Within isotropic Eliashberg theory in r²SCAN, tetragonal CsLaNi<sub>4</sub>P<sub>4</sub> (P4/nmm) is found to have an isotropic Eliashberg T<sub>c</sub> (r2SCAN) of 3.8 K.

cubic La<sub>7</sub>Te<sub>8</sub> (Fm-3m) was studied in isotropic Eliashberg theory in r²SCAN, where its isotropic Eliashberg T<sub>c</sub> (r2SCAN) equals 0.0 K.

hexagonal Pd<sub>2</sub>PoTe (P-6m2) was studied in isotropic Eliashberg theory in r²SCAN, where its isotropic Eliashberg T<sub>c</sub> (r2SCAN) equals 2.2 K.

Within isotropic Eliashberg theory in r²SCAN, tetragonal TlCu<sub>2</sub>Se<sub>2</sub> (I4/mmm) is found to have an isotropic Eliashberg T<sub>c</sub> (r2SCAN) of 0.0 K.

tetragonal SrNi<sub>2</sub>P<sub>2</sub> (I4/mmm) was studied in isotropic Eliashberg theory in r²SCAN, where its isotropic Eliashberg T<sub>c</sub> (r2SCAN) equals 2.7 K. Experimentally, SrNi2P2 (phase not stated) has a superconducting temperature of 1.4 K (single crystal).

orthorhombic platinum monogermanide was studied in isotropic Eliashberg theory in r²SCAN, where its isotropic Eliashberg T<sub>c</sub> (r2SCAN) equals 0.0 K. Measurements on it find a superconducting temperature of 0.4 K (B31).

Pd5BH4 (R-3m) was studied in isotropic Eliashberg theory in r²SCAN, where its isotropic Eliashberg T<sub>c</sub> (r2SCAN) equals 1.2 K.

rhombohedral Sc<sub>3</sub>SiB<sub>5</sub> (R32) was studied in isotropic Eliashberg theory in r²SCAN, where its isotropic Eliashberg T<sub>c</sub> (r2SCAN) equals 0.0 K.

Within isotropic Eliashberg theory in r²SCAN, monoclinic AgIr<sub>3</sub>O<sub>8</sub> (C2/m) is found to have an isotropic Eliashberg T<sub>c</sub> (r2SCAN) of 0.0 K.

Within isotropic Eliashberg theory in r²SCAN, monoclinic Ti<sub>4</sub>N<sub>3</sub> (C2/m) is found to have an isotropic Eliashberg T<sub>c</sub> (r2SCAN) of 0.6 K.

D022 TaPd<sub>3</sub> was studied in isotropic Eliashberg theory in r²SCAN, where its isotropic Eliashberg T<sub>c</sub> (r2SCAN) equals 0.0 K.

monoclinic Hf<sub>3</sub>TiNbN<sub>5</sub> (Cm) was studied in isotropic Eliashberg theory in r²SCAN, where its isotropic Eliashberg T<sub>c</sub> (r2SCAN) equals 10.1 K.

Within isotropic Eliashberg theory in r²SCAN, orthorhombic LaBi<sub>2</sub> (Cmce) is found to have an isotropic Eliashberg T<sub>c</sub> (r2SCAN) of 0.0 K.

ThPt (Cmcm) was studied in isotropic Eliashberg theory in r²SCAN, where its isotropic Eliashberg T<sub>c</sub> (r2SCAN) equals 0.0 K. In the lab, ThPt (Cmcm) shows a superconducting temperature of 0.44 K (B_f).

rhombohedral TbThSe<sub>2</sub> (R-3m) was studied in isotropic Eliashberg theory in r²SCAN, where its isotropic Eliashberg T<sub>c</sub> (r2SCAN) equals 3.1 K.

Within isotropic Eliashberg theory in r²SCAN, TiPt6Sn (Fm-3m) is found to have an isotropic Eliashberg T<sub>c</sub> (r2SCAN) of 0.0 K.